## ordered Al0.75In0.25N [I4/mmm, tetragonal]
DFT (PBEsol) results
unit-cell edge length a: 4.265 Å
c-axis lattice parameter: 8.383 Å
density: 5.485 g/cc
average distance from each atom to its closest neighbor: 2.046 Å
min. In–1NN distance: 2.132 Å
d_max from In to its first coordination shell: 2.241 Å

## Fe2NF [R-3m, rhombohedral]
DFT (PBEsol) results
unit-cell edge length a: 2.914 Å
c-axis lattice parameter: 16.76 Å
density: 5.847 g/cc
average distance from each atom to its closest neighbor: 1.902 Å

## Ti6CN5 [C2/m, monoclinic], under biaxial strain of +1% in the (100) plane
DFT (r2SCAN) results
unit-cell edge length a: 5.192 Å
unit-cell parameter b: 9.116 Å
c-axis lattice parameter: 5.265 Å
density: 5.230 g/cc
average distance from each atom to its closest neighbor: 2.111 Å
min. N–1NN distance: 2.123 Å

## CsRbPtI6 [F-43m], -0.8% biaxial strain in the (111) plane
DFT (r2SCAN) results
unit-cell edge length a: 11.43 Å
density: 5.227 g/cc
average distance from each atom to its closest neighbor: 2.992 Å
min. Pt–1NN distance: 2.696 Å
d_max from Pt to its first coordination shell: 2.696 Å
lattice strain perpendicular to the (111) planes: 0.464 %

## ScMnWO6 [C2/c, monoclinic]
PBE+U results
unit-cell edge length a: 5.256 Å
unit-cell parameter b: 8.714 Å
c-axis lattice parameter: 9.246 Å
angle β between the conventional lattice vectors a and c: 91.60 °

## ZnTe
DFT (PBE) results
unit-cell edge length a: 6.179 Å
density: 5.433 g/cc
average distance from each atom to its closest neighbor: 2.676 Å
measured: a = 6.104 Å (300 K), density = 5.668 g/cm³ (sphalerite)

## ordered Ge0.75Sn0.25 [P21/m, monoclinic]
DFT (r2SCAN) results
unit-cell edge length a: 6.878 Å
unit-cell parameter b: 4.133 Å
c-axis lattice parameter: 7.256 Å
density: 5.420 g/cc
average distance from each atom to its closest neighbor: 2.524 Å
angle β between the conventional lattice vectors a and c: 90.12 °

## rock-salt NaBr [Fm-3m, cubic]
DFT (PBE) results
unit-cell edge length a: 6.022 Å
density: 3.129 g/cc
average distance from each atom to its closest neighbor: 3.011 Å
min. Na–1NN distance: 3.011 Å
d_max from Na to its first coordination shell: 3.011 Å
measured: a = 5.94 Å (NaCl structure, x-ray diffraction), density = 3.202 g/cm³ (rock salt, 300 K, X-ray density)

## PbHgTe2 [R-3m, rhombohedral], under 4 GPa
DFT (r2SCAN) results
unit-cell edge length a: 4.377 Å
c-axis lattice parameter: 21.13 Å
density: 9.421 g/cc
average distance from each atom to its closest neighbor: 3.051 Å
min. Hg–1NN distance: 3.021 Å
d_max from Hg to its first coordination shell: 3.021 Å

## Li2AgF6 [P42/mnm, tetragonal]
DFT (PBEsol) results
unit-cell edge length a: 4.726 Å
c-axis lattice parameter: 9.016 Å
density: 3.888 g/cc
average distance from each atom to its closest neighbor: 1.921 Å

## BaHo2FeS5 [I4/mcm]
DFT (PBE) results
unit-cell edge length a: 7.655 Å
c-axis lattice parameter: 13.38 Å

## wurtzite GaSb [P63mc], +1.2% uniaxial strain along [11-20]
DFT (PBEsol) results
unit-cell edge length a: 4.307 Å
c-axis lattice parameter: 7.090 Å
density: 5.539 g/cc
average distance from each atom to its closest neighbor: 2.644 Å
min. Sb–1NN distance: 2.644 Å
d_max from Sb to its first coordination shell: 2.657 Å
measured: unstrained GaSb (zincblende, F-43m): density = 5.614 g/cm³

## NbZrCN [R3m, rhombohedral], under 10 GPa
DFT (PBE) results
unit-cell edge length a: 3.176 Å
c-axis lattice parameter: 15.62 Å
density: 7.672 g/cc
average distance from each atom to its closest neighbor: 2.226 Å
min. N–1NN distance: 2.248 Å
d_max from N to its first coordination shell: 2.289 Å

## CdZnSSe [P3m1], -1% biaxial strain in the (0001) plane
DFT (PBE) results
unit-cell edge length a: 4.079 Å
c-axis lattice parameter: 6.807 Å
density: 4.891 g/cc
average distance from each atom to its closest neighbor: 2.435 Å
min. Cd–1NN distance: 2.540 Å
d_max from Cd to its first coordination shell: 2.671 Å

## BaAl2TiO6 [R32, rhombohedral]
DFT (PBEsol) results
unit-cell edge length a: 5.290 Å
c-axis lattice parameter: 13.31 Å
density: 5.174 g/cc
average distance from each atom to its closest neighbor: 1.926 Å

## Hf3Zr2C2N3 [Cm, monoclinic], under biaxial strain of -3% in the (100) plane
DFT (PBE) results
unit-cell edge length a: 10.91 Å
unit-cell parameter b: 3.160 Å
c-axis lattice parameter: 7.751 Å
density: 11.11 g/cc
average distance from each atom to its closest neighbor: 2.244 Å
min. Zr–1NN distance: 2.245 Å